Simulation summary

Formula	Symmetry	System	Functional	Remark	Isotropic hyperfine coupling constant of ⁶⁷Zn [MHz]	Axial hyperfine parameter b(⁶⁷Zn) (where A∥ = a + 2b) [MHz]
ZnO	-	complex formed by an Al-on-Zn substitution and the Zn vacancy, charge 0, spin 1/2, about C1 symmetry, nucleus: Zn with 4 O at 1.93 to 2.00 Å, 2.0 Å from the atom with the most spin	r2SCAN on HSE06 geometries	the isotropic part lacks core polarization	-17.9	-1.83
InGaZnO4	P2/m, No. 10	complex formed by a F-on-O substitution and a N-on-O substitution, Ga and Zn ordered in rows, charge +1, spin 1/2, on the O site with 2 Ga and 2 Zn at a mean 2.03 Å and the O site with 3 In and 1 Zn at a mean 2.12 Å, about Cs symmetry, nucleus: Zn with 4 O at 1.94 to 2.02 Å, 2.57 Å from the atom with the most spin	PBEsol on HSE06 geometries	the isotropic part lacks core polarization	-11.4	2.89